DFT results

Within DFT-HSE06, Sr3Cr2O8 in P-1 is found to have a sizes of the largest moments within atomic spheres (Cr) of 0.77 μB.